First-principles data

With r2SCAN on r2SCAN+rVV10 geometries, we obtain for a surface N atom (bonded to 2 H and 3 Ti; donating 2 H bonds to O; 0.1 Å above the adsorbate-free surface's top heavy atom) beside reacted MeSO3H (split into CH3O3S (with no bond to the surface) and H (on N)) on (111) face of TiN with NH filling all positions of the missing next nitrogen layer (coverage 1.08 per nm²) (remark: an idealized termination; other products may be lower) a ground-state QTAIM charge of N of -1.54 e and a Bader atomic charge q(N) in the core-hole final state, hole charge counted of -1.40 e.
Calculations on an N atom (in C8H19N2Ta; bonded to C and Ta) of the adsorbed product of the step O-H* + O-Ta(NtBu)(NEt2)2* → (O)2Ta(NtBu)(NEt2)* + HNEt2 (earlier: Ta(NtBu)(NEt2)3 binds at O-H and loses NEt2 as HNEt2) on a-InGaZnO₄ with OH coverage of 6.9 nm⁻² (coverage 0.86 per nm²) with r2SCAN on r2SCAN+rVV10 geometries (remark: one small patch, and a learned potential made the glass; the surface is metastable, as it has a lower form; the product may have lower forms) yield a ground-state QTAIM charge of N of -1.27 e, a Bader atomic charge q(N) in the core-hole final state, hole charge counted of -1.13 e and an adsorbate's uptake of Bader electrons in response to core ionisation (overstates the charge transfer) of 0.25.